Calculated properties

We ran r2SCAN meta-GGA on a Zn atom (neighbours O at 1.93, 1.96 and 2.00 Å; H at 1.62 Å; nearest metal Ga at 2.95 Å; 1.62 Å from the defect) at an O vacancy holding one H (charge +1; as H on metal; the missing O was bonded to 1 Ga and 2 Zn; nearest metals Ga at 1.6 Å, Zn at 2.0 Å, Zn at 2.1 Å, Zn at 3.4 Å and Ga at 3.6 Å) in amorphous InGaZnO4 of low density (5.24 g/cm³) (remark: such values missed their lab check; a learned potential made the glass) and found that its C_Q(⁶⁷Zn) is -12.6 MHz and its electric-field-gradient (EFG) asymmetry η is 0.62.